[r²SCAN] ordered Mg₀.₁₂₅Zn₀.₈₇₅Se (F4̄3m), P substitutional on Mg, an ordered alloy: distance from the P atom to its nearest neighbour, Se (charge +2) = 2.37 Å, displacement of the P atom from the lattice site (charge +2) = 0.01 Å, distance from the P atom to its nearest neighbour, Se (charge +1) = 2.42 Å, displacement of the P atom from the lattice site (charge +1) = 0.10 Å, distance from the P atom to its nearest neighbour, Se (charge 0) = 2.50 Å, displacement of the P atom from the lattice site (charge 0) = 0.88 Å
[HSE] MgZn3Se4 (P-43m), P on Mg's site, an ordered alloy: distance from the P atom to its nearest neighbour, Se (charge +3) = 2.25 Å, displacement of the P atom from the lattice site (charge +3) = 0.05 Å, distance from the P atom to its nearest neighbour, Se (charge +2) = 2.38 Å, displacement of the P atom from the lattice site (charge +2) = 0.01 Å, distance from the P atom to its nearest neighbour, Se (charge +1) = 2.50 Å, displacement of the P atom from the lattice site (charge +1) = 0.00 Å